Formula & Space group & System & Method & Result \\
\hline
Ba2CaLaMg2TaWN8 & P21, #4 & temperature: 300 & Boltzmann equation in PET-OMat, on a structure that the potential relaxed and DFT didn't & mean lattice thermal conductivity at 300 K by the Boltzmann equation in a learned potential 2.33 W/(m K); lattice thermal conductivity in its best direction at 300 K by the Boltzmann equation in a learned potential 2.94 W/(m K); lattice thermal conductivity in its worst direction at 300 K by the Boltzmann equation in a learned potential 1.63 W/(m K); ratio of the best direction's lattice thermal conductivity to the worst's at 300 K by the Boltzmann equation in a learned potential 1.81; mean lattice thermal conductivity with one isotope of each element at 300 K by the Boltzmann equation in a learned potential 2.34 W/(m K); mean width of the phonons, as a share of their frequency, at 300 K by the Boltzmann equation in a learned potential 2.82 % \\
SnC2NH8I2Br & P1, #1 & - & optB86b-vdW & density 3.37 g/cm³; energy above competing phases 42 meV/atom \\